DFT results

Compound & Space group & Theory & Modulus of elasticity in shear [GPa] & E-modulus [GPa] \\
\hline
lanthanum arsenide LaAs$_2$ & P2$_1$/c, monoclinic & PBEsol & 40 & 100 \\